Computed values

Formula, Space group, Method, Bulk modulus [GPa]
Ba3SrAsSbBr2, Pm, DFT (PBEsol), 25